DFT results

When Ag6 F12 Se1 [R3̄] is calculated with DFT (r2SCAN), the net magnetization is 0.11 μB per atom. When PaNI [R-3m] is calculated with r2SCAN+rVV10, the net magnetization is 0.00 μB per atom.